Simulation summary

formula & system & functional & remark & calculated mean energy of the majority-spin Ge p level in the gap (above the valence band edge) [eV] & calculated bottom of the majority-spin Ge p level in the gap (above the valence band edge) [eV] & calculated top of the majority-spin Ge p level in the gap (above the valence band edge) [eV] & occupation of the majority-spin Ge-p level between the VBM and CBM [%] & share on Ge of the majority-spin Ge p level in the gap [%] \\
\hline
GaN (P63mc) with Ge on 1.39% of the N sites (6.1×10²⁰ cm⁻³) & periodic array of neutral dopants, at the undoped r2SCAN lattice, no spin-orbit coupling & TASK on r2SCAN geometries & not checked against measurements & 0.79 & 0.71 & 0.87 & 100 & 29 \\